Calculated properties

monoclinic HfO₂ [No. 14], tungsten dopant on a hafnium site paired with a sulfur dopant on an oxygen site (W_Hf–S_O), charge +1, spin 1/2, on the O site with 4 Hf at a mean 2.20 Å, about C1 symmetry, nucleus: Hf with 7 O at 2.03 to 2.24 Å, 3.23 Å from the atom with the most spin / DD-PBE0 on HSE06 geometries / net spin on the atom (in its Voronoi cell) 0.000 electrons
4H-SiC, phosphorus dopant on a carbon site paired with a magnesium dopant on a silicon site (P_C–Mg_Si), 4H polytype, charge +2, spin 3/2, on the quasi-cubic site of C and the quasi-cubic site of Si, about C3v symmetry, nucleus: Si with 4 C at 1.85 to 1.93 Å, 1.89 Å from the atom with the most spin, mean of 3 alike / PBEsol on HSE06 geometries / net spin on the atom (in its Voronoi cell) 0.017 electrons